Simulation summary

At the HSE06 hybrid DFT level, PbO2 (Pnma) (remark: doubtful: the average over energy may be far from the value at the Fermi level itself, and can even change the other way) shows an electronic DOS in a window of about ±0.4 eV centered on the Fermi energy of 0.179 states/eV per atom.

At the r2SCAN+D3(BJ)-ATM level, Zn substituting for Ga in InGaSn2 (P4/mmm) (1 in 8) (remark: doubtful: the cells may differ in a second way, such as a distortion that only some of them made, so their differences needn't come from the stated change) shows an electronic DOS in a window of about ±0.4 eV centered on the Fermi energy of 0.449 states/eV per atom.